Calculated properties

rev-vdW-DF2 gives the CoSi2(111) slab with one Sc atom substituted at the Co site 0.7 Å below its Si-terminated surface (Sc moves off-site on relaxation) (remark: metastable, as a structure with a displaced host atom lies lower) a height of Sc above the clean surface's top atoms of 0.15 Å, a displacement of Sc from the lattice site of 0.84 Å, a distance from Sc to the nearest Si of 2.65 Å, a Bader charge of Sc of 1.36 e and a largest displacement of a host atom of 0.64 Å.

rev-vdW-DF2 gives Sc substituting for one Si atom at a depth of 2.5 Å in Ni/Si-terminated NiSi(111) (c > a > b cell setting) a height of Sc above the clean surface's top atoms of -2.08 Å, a displacement of Sc from the lattice site of 0.46 Å, a distance from Sc to the nearest Ni of 2.40 Å, a distance from Sc to the nearest Si of 2.81 Å, a Bader charge of Sc of 1.43 e and a largest displacement of a host atom of 0.62 Å.